First-principles data

Task: estimate the r2SCAN result for the B20 PtGa(001) surface (film 7.5 angstroms in thickness).
Answer: electronic density of states near the Fermi level (within about 0.2 eV) 0.291 states/eV per atom

Task: estimate the PBE result for InGa₃SbAs₃ (Amm2).
Answer: highest Γ-point phonon frequency of the simulation cell 230.8 cm^-1 and formation energy referenced to the Amm2 phases of InGa₃Sb₄ and InGa₃As₄ 42.74 meV atom⁻¹

Task: estimate the r2SCAN+rVV10 result for Ba₅SrGaBiO₂ (Pmm2).
Answer: electronic density of states near the Fermi level (within about 0.4 eV) 0.322 states/eV per atom

Q: What does r2SCAN give for Sc_{Zr} in ZrO₂ (P4₂/nmc) (1/8 substitution)?
A: The substitution energy E_sub is 3.06 eV.

Q: What does PBEsol give for TiCrCN (R3m) (remark: not the ground state)?
A: The volume is 8.9 Å³ per atom.

Q: What does r2SCAN give for the inverse Heusler Mn₂CoSi(110) surface (F4̄3m) (film 6.0 angstroms in thickness) (remark: doubtful)?
A: The work function φ is 4.61 eV.

Task: estimate the PBE result for the LaCuOSe(100) surface (P4/nmm) (film 4.1 angstroms in thickness).
Answer: calculated electronic band gap 1.11 eV
In experiments on bulk LaCuOSe (P4/nmm), the band gap is 2.8 eV (direct).

Task: estimate the r2SCAN result for a two-dimensional crystal of W₂MoS₅Se (Cm) (2 monolayers).
Answer: calculated smallest direct gap 1.306 eV